With PBEsol, we obtain for monoclinic Sn6Ge7C3 (space group Pm) an energy of formation of 0.45 eV per atom.
Calculations on Ir5Au (space group P4/mmm) with PET-OMAD-S (machine-learned potential) yield an energy of formation of 0.11 eV per atom.